{"compound": "rhombohedral AgBr₂Rb", "space_group": "R3̄m", "method": "DFT-LDA", "remark": "without LO-TO splitting", "top optical phonon [cm⁻¹]": 130}